First-principles data

Cu2ZnSnSe4 [I-42m], -1.6% uniaxial strain along [110] by PBEsol -> average transverse strain 0.518 %
Ba2CaB2Se4S2 [P-1] by HSE06 -> formation energy -1.37 eV per atom